Simulation summary

formula, space group, case, theory, remark, result
ordered Sr3Al1.5Ga0.5As4, P1, -, PBEsol, -, energy of formation -0.94 eV/atom
Ca3Cu3Ga6SnSi2, C2, -, PET-OMAD-S (machine-learned potential), -, volume 18.3 Å³/atom
CaPtAs, P-6m2, "(11-20) surface, slab thickness = 4.2 Å", r²SCAN, -, work function 3.89 eV
Sr2YRh4Sb3, P-4m2, "neutral rhodium monovacancy (V_Rh) (site 3 of 3), supercell size: 30 atoms", HISS, -, density of states within about 0.4 eV of the Fermi level 0.461 states/eV per atom
CrB-type YGe, Cmcm, "(100) surface, 8.5 Å film", r²SCAN, -, surface energy 1.62 J/m2
L12 Pt3In, Pm-3m, "yttrium on the indium site (Y_In), 1 in every 8 substituted", optB88-vdW, doubtful: it includes the strain energy of another functional's geometry, substitution energy -3.10 eV
LiVSi2O6 clinopyroxene, C2/c, -, r2SCAN+D3(BJ), -, net moment 0.20 μB/atom
Ba4PbAt4, C2/m, "(001) surface, slab thickness = 10.6 Å", HSE06, -, surface energy 0.08 J/m2
HfTiNbSn, P4mm, "(110) surface, slab thickness = 12.3 Å", r2SCAN+SOC, doubtful: it includes the strain energy of another functional's geometry, surface energy 1.63 J/m2
Mn2Ni3Si, P63/mmc, "In substituting for Si, 1 in 6", PBEsol, -, substitution energy 2.45 eV
Zr5Sn3N, P6_3/mcm, "neutral zirconium self-interstitial (Zr_i), supercell size: 36 atoms", PBEsol, -, density of states within about 0.4 eV of the Fermi level 0.531 states/eV per atom
YNi4Sb2, P4_2/mnm, "(100) surface, slab thickness = 7.4 Å", HISS+SOC, -, work function 4.84 eV
Hf3Zr3GaSb2, P-62m, -, GAM, doubtful: it includes the strain energy of another functional's geometry, energy of formation -0.54 eV/atom
Mg3YNi8, R3m, "cadmium on the magnesium site (Cd_Mg) (next to 4 Mg and 12 Ni), 1 in every 12 substituted", r²SCAN, -, substitution energy 0.56 eV
ordered Hf0.75Zr0.25S2, -, "selenium on the sulfur site (Se_S) (next to 2 Hf and 1 Zr) in a sheet, 1 in every 24 substituted", TPSS, -, electron affinity 5.18 eV
Ru2Ir2Co, R3m, "(11-20) surface, slab thickness = 9.3 Å", SOGGA, -, work function 4.71 eV
cotunnite-type EuCl2, -, "(010) surface, slab thickness = 4.4 Å", HSE06, -, net moment 2.33 μB/atom
Sr2SnO4, P4_2/ncm, "hafnium on the tin site (Hf_Sn), 1 in every 4 substituted", HSE06, doubtful: it includes the strain energy of another functional's geometry, substitution energy -5.77 eV
VCo3Ni2, C2/m, -, r²SCAN, doubtful, density of states within about 0.4 eV of the Fermi level 0.851 states/eV per atom; spin polarisation near the Fermi level -51.43 %; largest spin moment on one atom 1.754 μB
ScBi4SbTe9, Cm, "sheet, 2 layers", r2SCAN+rVV10, doubtful, electron affinity 4.64 eV
CoNiAs, P-62m, "neutral nickel antisite on the arsenic site (Ni_As) (next to 3 Co and 6 Ni), supercell size: 27 atoms", PBEsol, -, density of states within about 0.4 eV of the Fermi level 0.988 states/eV per atom; spin polarisation near the Fermi level -37.28 %; net spin moment of the cell 5.67 μB; largest spin moment on one atom 1.166 μB
Ca2GaBi4, I4/mmm, "neutral Bi-on-Ca antisite, 28-atom cell", HSE06, -, density of states within about 0.4 eV of the Fermi level 0.362 states/eV per atom
Au2GeSb, R-3m, "neutral antimony monovacancy (V_Sb), supercell size: 28 atoms", r²SCAN, doubtful: the cell's symmetry or starting geometry may have kept it from a lower structure, density of states within about 0.4 eV of the Fermi level 0.490 states/eV per atom
PbSnTe2, R3m, "(11-20) surface, slab thickness = 4.4 Å", MS2, doubtful: it includes the strain energy of another functional's geometry, surface energy 0.29 J/m2
Cr3Si-type Nb3Pt, -, "silicon on the platinum site (Si_Pt), 1 in every 8 substituted", r²SCAN, -, density of states within about 0.4 eV of the Fermi level 0.905 states/eV per atom
Ca2Au3Sn2, C2/m, "neutral Sn vacancy (11-fold site), 42-atom cell, from the pure elements", HSE06, doubtful: it includes the strain energy of another functional's geometry, defect formation energy 2.27 eV
CaZnOS, P6_3mc, "(11-20) surface, slab thickness = 9.3 Å", r2SCAN+D3(BJ)-ATM, doubtful: it includes the strain energy of another functional's geometry, surface energy 0.95 J/m2
Hf2CoAu, P2_1/m, "(100) surface, slab thickness = 10.0 Å", r²SCAN, -, surface energy 1.82 J/m2
Mg4Zn3O7, R-3m, -, PBEsol, -, lattice constant a 2.997 Å; lattice constant c 51.38 Å
CsRbCd2OSe2, P-1, -, PBEsol, -, volume 27.8 Å³/atom
Ga5NP3As, R3m, "(11-20) surface, slab thickness = 7.5 Å", r²SCAN, -, electron affinity 4.05 eV
NbRh2Zn, I4/mmm, "neutral Rh vacancy, 32-atom cell", HSE06, -, density of states within about 0.4 eV of the Fermi level 0.353 states/eV per atom